Compound & Space group & System & Functional & Remark & Result \\
\hline
wurtzite gallium nitride & - & Zn(Ga)-As(N) pair, charge +1 & r2SCAN & the ground state's spin is unsure & average Bader charge of 2 N atoms 4.3 Å from the defect center -1.57 e \\
β-silicon nitride & P63/m, No. 176 & Ti(Si)-Mg(Si) pair, charge -2 & r2SCAN & - & net Bader charge of one nitrogen atom located 3.0 Å from the centre of the defect -2.28 e; q_Bader(N) for one atom 3.2 Å from the defect center (lower of 2 distinct values at this distance) -2.28 e; Bader charge of one N atom 3.2 Å from the defect center (higher value of the 2 types at that distance) -2.11 e; net Bader charge of one silicon atom located 3.6 Å from the centre of the defect 3.08 e; net Bader charge of one silicon atom located 3.7 Å from the centre of the defect 3.08 e; average Bader charge of 2 Si atoms 3.9 Å from the defect center 3.09 e \\
adsorbate-free Cu(111) & - & N atom (bonded to 2 C and As, and to Cu of the surface) of intact adsorbed As(NMe2)3, coverage 1.14 per nm² & r²SCAN on r²SCAN+rVV10 geometries & - & Bader charge on N in the ground state -1.18 e; net Bader charge of the core-ionized nitrogen atom, core-hole charge included -1.15 e; change in adsorbate Bader electron population from the ground state to the core-hole state (overestimates electron transfer) 0.60 \\
pristine GaAs (110) facet & - & N atom (bonded to 2 C and Ti, and to Ga of the surface; one of 2 alike) of intact adsorbed Ti(NMe2)4, coverage 0.74 per nm² & r²SCAN on r²SCAN+rVV10 geometries & - & Bader charge on N in the ground state -1.26 e; net Bader charge of the core-ionized nitrogen atom, core-hole charge included -1.22 e; change in adsorbate Bader electron population from the ground state to the core-hole state (overestimates electron transfer) 0.29; max–min spread in initial-state N 1s chemical shifts among like atoms 0.16 eV \\
pristine InP (110) facet & - & N atom (in C2H6N; bonded to 2 C, and to P of the surface) of reacted Sn(NMe2)4 (split into C6H18N3Sn (on In) and C2H6N (on P)), coverage 0.68 per nm² & r²SCAN on r²SCAN+rVV10 geometries & other products may be lower & Bader charge on N in the ground state -1.51 e; net Bader charge of the core-ionized nitrogen atom, core-hole charge included -1.33 e; change in adsorbate Bader electron population from the ground state to the core-hole state (overestimates electron transfer) 0.26 \\
bare β-Ga2O3(010) & - & N atom (in H8NSi3; bonded to 3 Si, and to Ga of the surface) of reacted trisilylamine (split into H8NSi3 (on Ga and O) and H (on Ga)), coverage 0.73 per nm² & r²SCAN on r²SCAN+rVV10 geometries & the surface is metastable, as it has a lower form; other products may be lower & Bader charge on N in the ground state -2.23 e; net Bader charge of the core-ionized nitrogen atom, core-hole charge included -1.72 e; change in adsorbate Bader electron population from the ground state to the core-hole state (overestimates electron transfer) 0.26 \\
TaN(001)–amorphous Al2O3–TaN(001) junction with O added at an areal density of 4.8 nm⁻² & - & N atom (bonded to 6 Ta at 2.17 to 2.29 Å; bonded to the added Ta; in the electrode's outer plane) at Ta on Al's site (2.4 Å into the amorphous Al2O3 from the electrode's outer plane) in a stack & r2SCAN & one small model of the interface; the stack has a lower, rebuilt form & Bader charge on N in the ground state -1.78 e \\
adsorbate-free Mo(110) & - & N atom (bonded to 2 H and C, and to Mo of the surface; donating an H bond to O) of intact adsorbed (3-aminopropyl)triethoxysilane, coverage 0.65 per nm² & r²SCAN on r²SCAN+rVV10 geometries & - & Bader charge on N in the ground state -1.26 e; net Bader charge of the core-ionized nitrogen atom, core-hole charge included -1.31 e; change in adsorbate Bader electron population from the ground state to the core-hole state (overestimates electron transfer) 0.51 \\